Calculated properties

| Compound | Space group | Method | Remark | Formation energy from the elements [eV/atom] |
|---|---|---|---|---|
| rhombohedral Zn4HgS2Te3 | R3m, rhombohedral | DFT (LDA) | doubtful: it includes the strain energy of another functional's geometry | -0.35 |
| HgZnS2 | Pna21 | DFT (PBEsol) | - | -0.51 |
| monoclinic ZnMg5Be2S8 | C2, monoclinic | DFT (PBEsol) | doubtful: it relaxed to a cell whose proportions differ from the given one's by over 8% | -1.23 |
| hexagonal In3Ti2Hf3 | P6_3/mcm, hexagonal | GAM | doubtful: it includes the strain energy of another functional's geometry | -0.09 |